Calculated properties

Sc5ZrZn4 (space group P4/mmm) by r²SCAN → mean Bader basin volume V_Bader of Sc 12.8 Å^3, mean Bader basin volume V_Bader of Zr 32.2 Å^3, mean Bader basin volume V_Bader of Zn 24.9 Å^3
Al2 Pd4 Sc1 Ti1 (space group No. 123) by r²SCAN → Sc 3d projected DOS at the Fermi level (states/eV per Sc atom) 0.47, Ti 3d projected DOS at the Fermi level (states/eV per Ti atom) 1.37, Pd 4d projected DOS at the Fermi level (states/eV per Pd atom) 0.27, Al 3p projected DOS at the Fermi level (states/eV per Al atom) 0.44
Al1 Ba2 Sn2 (space group No. 12) by r²SCAN → Ba 5p orbital occupancy per atom 6.0, mean energy of the filled barium 5p states measured from the Fermi level -14.08 eV, Al 3p orbital occupancy per atom 2.5, mean energy of the filled aluminum 3p states measured from the Fermi level -2.89 eV, Sn 5s orbital occupancy per atom 1.5, mean energy of the filled tin 5s states measured from the Fermi level -7.31 eV
GeTa2O6 (space group Cc) by r²SCAN → m_h at 44° to the (001) plane normal 1.1 m0, m_h* (44° from a) 4.4 m0, m_h* along b 8.7 m0
K2 Pa1 S6 Sc2 (space group No. 12) by r²SCAN+rVV10 → enthalpy of formation -2.00 eV atom⁻¹
La3Mg11 (space group Immm) by r²SCAN → average La Bader charge 1.01 e, average Mg Bader charge -0.20 e
Ag2 Ba1 Bi1 P1 (space group No. 129) by r²SCAN+rVV10 → incompressibility 63 GPa
B4 Mg10 O20 Sn1 Ti1 (space group No. 12) by r²SCAN + SOC → hole-band spin splitting 0.00 meV, VB spin-splitting coefficient α 0.00 eV Å, spin-orbit-induced spin splitting in the conduction band 0.00 meV, conduction-band spin-splitting coefficient α 0.00 eV Å
Y2Cu2Al (space group Immm) by r²SCAN → C11 132 GPa, C12 70.1 GPa, C13 63.9 GPa, C22 113 GPa, C23 65.7 GPa, C33 108 GPa
MgInF3 (space group Pm-3m) by HSE → computed min. direct gap 4.07 eV, computed E_g (with SOC) 3.68 eV
Ag2 In3 Rh1 Y3 (space group No. 189) by r²SCAN → wavelength of the reflectance dip 420 nm, reflectance at the dip minimum 36 %
Fe1 Pt1 Rh1 Zn1 (space group No. 216) by r²SCAN → small-sphere absorption in water over the 400–700 nm range 10 μm²/μm³, small-sphere absorption in water over the 700–1350 nm range 4.9 μm²/μm³